Calculated properties

[DFT (r2SCAN)] cubic Pt7Al (Fm-3m), at 6 GPa: average volume per atom = 14.7 A^3/atom
[DFT (PBEsol)] rhombohedral BeZn6S7 (R3m): formation energy per atom = -0.83 eV per atom
[hybrid DFT (HSE06)] rhombohedral HgZn6S7 (R3m): calculated electronic band gap = 2.03 eV
[PET-OMat-S (machine-learned potential)] monoclinic CoNiCu3Al5 (Cm): bulk elastic modulus = 127 GPa
[rSCAN] orthorhombic Zn5CdSnO8 (Immm): formation energy per atom = -1.52 eV per atom
[DD-r²SCANH] trigonal BaBe2CdB2O6F2 (P-3), on the lattice of BaBe2ZnB2O6F2: calculated electronic band gap = 8.47 eV
[PET-OMat-S+D3(BJ) (machine-learned potential)] trigonal Mg4Hg4S7Se (P3m1): G_Hill = 15.59 GPa, aggregate Young's modulus Y (VRH) = 42.78 GPa, stiffness matrix element C11 = 77.55 GPa, stiffness matrix element C12 = 48.95 GPa, stiffness matrix element C13 = 39.86 GPa, stiffness matrix element C33 = 88.35 GPa
[r²SCAN+rVV10] orthorhombic Cs2Na2HfSe4 (C222): harmonic average of the effective mass of holes over crystal directions = 1.400 mₑ